Crystal & Symmetry & Theory & Result \\
\hline
Hg2SnSiP4 & I-4 & r²SCAN & rms vibrational amplitude of mercury along a single axis at T = 0 K 0.042 Å; rms vibrational amplitude of tin along a single axis at T = 0 K 0.038 Å; rms vibrational amplitude of silicon along a single axis at T = 0 K 0.049 Å; rms vibrational amplitude of phosphorus along a single axis at T = 0 K 0.049 Å \\
BaSr2Mn2Si4O14 & C2 & r2SCAN+U & rms vibrational amplitude of barium along a single axis at T = 0 K 0.037 Å; rms vibrational amplitude of strontium along a single axis at T = 0 K 0.039 Å; rms vibrational amplitude of manganese along a single axis at T = 0 K 0.039 Å; rms vibrational amplitude of silicon along a single axis at T = 0 K 0.041 Å; rms vibrational amplitude of oxygen along a single axis at T = 0 K 0.057 Å \\
Mg₂FeSbO₆ & R3, no. 146 & r2SCAN+U & rms vibrational amplitude of magnesium along a single axis at T = 0 K 0.049 Å; rms vibrational amplitude of iron along a single axis at T = 0 K 0.038 Å; rms vibrational amplitude of antimony along a single axis at T = 0 K 0.028 Å; rms vibrational amplitude of oxygen along a single axis at T = 0 K 0.052 Å \\
NaAlMo₂O₈ (sodium aluminum molybdate) & C2/c, no. 15 & r²SCAN & rms vibrational amplitude of sodium along a single axis at T = 0 K 0.074 Å; rms vibrational amplitude of aluminum along a single axis at T = 0 K 0.046 Å; rms vibrational amplitude of molybdenum along a single axis at T = 0 K 0.036 Å; rms vibrational amplitude of oxygen along a single axis at T = 0 K 0.064 Å \\
double perovskite Sr₂LaBiO₆ & - & r²SCAN & rms vibrational amplitude of strontium along a single axis at T = 0 K 0.043 Å; rms vibrational amplitude of lanthanum along a single axis at T = 0 K 0.033 Å; rms vibrational amplitude of bismuth along a single axis at T = 0 K 0.027 Å; rms vibrational amplitude of oxygen along a single axis at T = 0 K 0.063 Å \\
CsLuS₂ & P6₃/mmc, no. 194 & r2SCAN+rVV10 & rms vibrational amplitude of cesium along a single axis at T = 0 K 0.044 Å; rms vibrational amplitude of lutetium along a single axis at T = 0 K 0.034 Å; rms vibrational amplitude of sulfur along a single axis at T = 0 K 0.051 Å \\
Cd₂SnSiP₄ & I4̄, no. 82 & r²SCAN & rms vibrational amplitude of cadmium along a single axis at T = 0 K 0.044 Å; rms vibrational amplitude of tin along a single axis at T = 0 K 0.038 Å; rms vibrational amplitude of silicon along a single axis at T = 0 K 0.049 Å; rms vibrational amplitude of phosphorus along a single axis at T = 0 K 0.049 Å \\
Ba₃Bi₂(PO₄)₄ & C2/c, no. 15 & r²SCAN & rms vibrational amplitude of barium along a single axis at T = 0 K 0.039 Å; rms vibrational amplitude of bismuth along a single axis at T = 0 K 0.034 Å; rms vibrational amplitude of phosphorus along a single axis at T = 0 K 0.043 Å; rms vibrational amplitude of oxygen along a single axis at T = 0 K 0.064 Å \\
Cd₃BeS₄ & P4̄3m, no. 215 & r²SCAN & rms vibrational amplitude of cadmium along a single axis at T = 0 K 0.045 Å; rms vibrational amplitude of beryllium along a single axis at T = 0 K 0.072 Å; rms vibrational amplitude of sulfur along a single axis at T = 0 K 0.051 Å \\
Ba4SiP4 & P-43n & r2SCAN+rVV10 & rms vibrational amplitude of barium along a single axis at T = 0 K 0.041 Å; rms vibrational amplitude of silicon along a single axis at T = 0 K 0.049 Å; rms vibrational amplitude of phosphorus along a single axis at T = 0 K 0.056 Å \\
ZrAl3-type Pd₃In & I4/mmm, no. 139 & r²SCAN & rms vibrational amplitude of palladium along a single axis at T = 0 K 0.037 Å; rms vibrational amplitude of indium along a single axis at T = 0 K 0.036 Å \\
Hf2Zn & I4/mmm & r²SCAN & rms vibrational amplitude of hafnium along a single axis at T = 0 K 0.031 Å; rms vibrational amplitude of zinc along a single axis at T = 0 K 0.046 Å \\